When NbFe2Ni8Ga5 (P4/mmm) is calculated with r²SCAN, the compression modulus is 184 GPa.